Formula	Case	Functional	Effective coordination number of Lu	Mean bond length of Lu [Å]	Effective coordination number of Zr	Mean bond length of Zr [Å]	Effective coordination number of O	Mean bond length of O [Å]
antipolar orthorhombic (Pbca) ZrO₂ doped with 6.25 cat.% Lu, charge-compensated by oxygen vacancies on 1.56% of the O sites	clamped to the polar phase's (001) plane at 0% biaxial strain, in its own lowest orientation, one quasi-random Zr30Lu2O63 cell	r2SCAN+rVV10	6.4	2.216	6.8	2.145	3.4	2.147